Simulation summary

r2SCAN meta-GGA gives the lithium aluminum oxide LiAlO2 (R-3m) a shear modulus of elasticity of 82 GPa and an E-modulus of 209 GPa. r2SCAN meta-GGA predicts that Zr2Ni2Sn (P42/mnm) has a shear modulus of elasticity of 69 GPa and an E-modulus of 179 GPa. r2SCAN meta-GGA predicts that the platinum antimonide Pt2Sb (I4/mmm) has a shear modulus of elasticity of 53 GPa and an E-modulus of 143 GPa. r²SCAN+U gives the radium uranium zirconium oxide Ra2UZrO6 (Fm-3m) a shear modulus of elasticity of 67 GPa and an E-modulus of 174 GPa.